| formula | symmetry | theory | volume [Å³/atom] |
|---|---|---|---|
| monoclinic Fe₃Co | P2₁/m | DFT-r2SCAN | 11.5 |